First-principles data

magnesium metagermanate (MgGeO3) [No. 11], two-dimensional (2D) nanosheet, 2-layer slab by PBEsol+D3(BJ) => ionization potential 7.77 eV
AgCu2BiF8 [No. 97], neutral v_F, supercell size: 24 atoms by r2SCAN => net spin magnetic moment per cell 3 μB, largest on-site spin moment 0.735 μB